1. third intermediate in the aqueous cleavage of the Hf-O bond of Hf(OH)3-OTi(OH)3 (a cluster model of doped or mixed HfO2) by HF2⁻, 3 further explicit waters, etchant at 1 mol/L, a path on which the metal first binds the new group; at this point: with the bond whole and a new group other than water on the metal: ωB97M-V/SMD//B3LYP-D4 Hf(central)–O(leaving) Wiberg index 0.51
2. third transition state for Hf–O bond cleavage in Hf(OH)$_3$-OHf(OH)$_3$ (HfO$_2$ cluster model) by HF in water, 4 further explicit waters, etchant at 1 mol/L, a path on which the metal first binds the new group; at this point: Hf-O breaks: ωB97M-V/SMD//B3LYP-D4 Hf(central)–O(leaving) Wiberg index 0.10, q$_{IAO}$(central Hf) 1.79 e, leaving-oxygen IAO charge -0.69 e
3. the third transition state in the aqueous cleavage of the Hf-O bond of Hf(OH)3-OHf(OH)3 (a cluster model of HfO2) by HF2⁻, 4 further explicit waters, etchant at 1 mol/L, a path on which the metal first binds the new group; at this point: Hf-O breaks: ωB97M-V/SMD//B3LYP-D4 Hf(central)–O(leaving) Wiberg index 0.11, q$_{IAO}$(central Hf) 1.79 e, leaving-oxygen IAO charge -0.85 e